DFT results

* Cu2LiP2 (No. 139): TPSS average DOS within approximately ±0.2 eV of the Fermi level 0.188 states/eV per atom
* Bi2In2Ni3 (No. 12), (010)-plane biaxial strain: +2.4%: GGA-PBE average DOS within approximately ±0.2 eV of the Fermi level 0.477 states/eV per atom
* Ge3Rh2Zn (No. 42), in the unit cell of Rh2CdGe3: WC average DOS within approximately ±0.2 eV of the Fermi level 0.475 states/eV per atom
* ReS3TeW (No. 156): vdW-DF2 average DOS within approximately ±0.2 eV of the Fermi level 0.440 states/eV per atom, maximum local spin moment 0.000 Bohr magnetons
* CoMn (No. 187), in the unit cell of TiCo: DFT-LDA average DOS within approximately ±0.2 eV of the Fermi level 1.811 states/eV per atom, average v_F 1.718 10⁵ m/s, spin polarization around the Fermi energy 8.63 %, maximum local spin moment 2.472 Bohr magnetons
* Se5TeTi3 (No. 156): PBE+D3(BJ) average DOS within approximately ±0.2 eV of the Fermi level 0.370 states/eV per atom
* rocksalt CdSe, +3.6% strain applied along the [111] axis: GGA-PBE (remark: doubtful) average DOS within approximately ±0.2 eV of the Fermi level 0.184 states/eV per atom
* LuS2Ta (No. 166): DFT-LDA average DOS within approximately ±0.2 eV of the Fermi level 0.739 states/eV per atom, average v_F 4.598 10⁵ m/s
* Ag3Pd (No. 139), -1.5% strain applied along the [001] axis: GGA-PBE average DOS within approximately ±0.2 eV of the Fermi level 0.283 states/eV per atom, average v_F 10.20 10⁵ m/s, ΔE vs. the undeformed cell 0.610 meV/atom, uniaxial tensile stress (negative in compression) -0.584 GPa
* ordered Sn0.5Ge0.5 (No. 166): PBE+rVV10L average DOS within approximately ±0.2 eV of the Fermi level 0.063 states/eV per atom
* W3Ge2Si4 (Cm), +0.75% biaxial strain in the (001) plane: GGA-PBEsol average DOS within approximately ±0.2 eV of the Fermi level 0.136 states/eV per atom
* Ba2MnNiO6 (P4/mmm): SCAN average DOS within approximately ±0.2 eV of the Fermi level 0.701 states/eV per atom, spin polarization around the Fermi energy -67.54 %, maximum local spin moment 2.613 Bohr magnetons
* BiCu6Zn (No. 25): GGA-PBE average DOS within approximately ±0.2 eV of the Fermi level 0.284 states/eV per atom
* Bi2Mo3Zr3 (No. 155), (0001)-plane biaxial strain: -2%: r²SCAN+SOC (remark: doubtful) average DOS within approximately ±0.2 eV of the Fermi level 0.499 states/eV per atom
* CIY, free-standing 2D crystal: revPBE average DOS within approximately ±0.2 eV of the Fermi level 0.291 states/eV per atom
* Ge3LaRh (No. 107): MS2 average DOS within approximately ±0.2 eV of the Fermi level 0.329 states/eV per atom
* antiperovskite CNi3Zn: r²SCAN+rVV10 average DOS within approximately ±0.2 eV of the Fermi level 0.807 states/eV per atom
* Al (No. 229): DFT-LDA average DOS within approximately ±0.2 eV of the Fermi level 0.418 states/eV per atom, average v_F 16.51 10⁵ m/s
* CNZr3 (No. 148): GGA-PBEsol average DOS within approximately ±0.2 eV of the Fermi level 0.725 states/eV per atom
* S2Se2SnZr (No. 8), (100)-plane biaxial strain: -1.2%: PBE+D3(BJ) average DOS within approximately ±0.2 eV of the Fermi level 0.172 states/eV per atom, ΔE vs. the undeformed cell 2.552 meV/atom, average in-plane normal stress (+ tensile, − compressive) -1.367 GPa
* C3Mo3Sn2Zr2 (No. 156), under an applied pressure of 12 GPa: DFT-LDA average DOS within approximately ±0.2 eV of the Fermi level 0.617 states/eV per atom
* β-AlNi: GGA-PBE average DOS within approximately ±0.2 eV of the Fermi level 0.423 states/eV per atom
* CHf4N3 (No. 221), +1% biaxial strain parallel to (001), zero out-of-plane strain: GGA-PBEsol average DOS within approximately ±0.2 eV of the Fermi level 0.274 states/eV per atom, ΔE vs. the undeformed cell 4.733 meV/atom, average in-plane normal stress (+ tensile, − compressive) 6.824 GPa
* CoFe6Mn (No. 25), under an applied pressure of 12 GPa: GGA-PBE average DOS within approximately ±0.2 eV of the Fermi level 1.205 states/eV per atom